Calculated properties

Formula, Space group, Case, Method, Calculated minimum direct band gap [eV]
hexagonal ScAlCO, "P63mc, no. 186", -0.8% uniaxial deformation along [1-100], GLLB-SC, 3.588